Ba<sub>2</sub>MgO<sub>3</sub> (C2/c), for T = 300 K by r2SCAN => median mean free path of heat-carrying phonons 26 nm, median v<sub>g</sub> of heat-carrying phonons 2.5 km s⁻¹, thermal-conductivity-weighted median phonon lifetime 7.9 ps
BaTaSbO<sub>6</sub> (P-31c) by r2SCAN => O c-axis RMS displacement at 298 K 0.103 Å, square root of the mean-square displacement (MSD) of O along an axis normal to c at 298 K 0.099 Å
SrRuSbO6 (P312), at 600 K by r2SCAN => median v<sub>g</sub> of heat-carrying phonons along the κ<sub>max</sub> direction 2.2 km s⁻¹, median lifetime of phonons carrying heat along the best-conducting direction 5.3 ps
Al<sub>2</sub>SbP (I-42d) by r²SCAN+rVV10 => mean on-site force constant Φ<sub>ii</sub> of Al 154 N/m, mean on-site force constant Φ<sub>ii</sub> of Sb 161 N/m, mean on-site force constant Φ<sub>ii</sub> of P 182 N/m